formula  system  functional  shortest Al-Br distance (center to ligand) [Å]  longest Al-Br distance (center to ligand) [Å]  Al-O distance [Å]  smallest Br-Al-Br angle [degrees]  largest Br-Al-Br angle [degrees]  smallest Br-Al-O angle [degrees]
gaseous AlBr3(thf)  name: tribromo(tetrahydrofuran)aluminium  ωB97X-D3(BJ)  2.260  2.276  1.884  115  117  100